Ta2Nb4SbS7 (Pm) by r²SCAN → density 6.18 g/cm³, cohesive energy 5.69 eV/atom, states at Fermi level 0.35 per eV per atom